Calculated properties

crystal  symmetry  system  method  result
TaWS2Se2  -  isolated sheet  HSEsol  DOS within ~0.4 eV of EF 0.310 states/eV per atom
Hf2V2C3  C2/m  (001)-oriented surface, 5.0 Å thick film  SevenNet-l3i5 (machine-learned potential)  E_surf 2.15 J m-2
Ti6MnP2  P31m  -  PBEsol  DOS within ~0.4 eV of EF 0.984 states/eV per atom
ordered K0.5Na0.5C  Pnma  -  PET-OMAD-S (machine-learned potential)  Voigt–Reuss–Hill shear modulus 12.92 GPa; Young's modulus E in the Hill approximation 33.42 GPa; isotropic Poisson ratio (VRH) 0.293; polycrystalline longitudinal sound velocity 4.827 km s⁻¹; polycrystalline transverse sound velocity 2.612 km s⁻¹; Debye temperature from elastic constants 326.0 K